Calculated properties

When the Be_B-V_N associate in c-boron nitride (charge +1, spin 1/2, about C3v symmetry) is calculated with PBEsol on HSE06 geometries, the total spin-up minus spin-down population of the B atoms is 0.67 electrons, the total spin-up minus spin-down population of the Be atoms is 0.11 electrons and the total spin-up minus spin-down population of the N atoms is 0.22 electrons.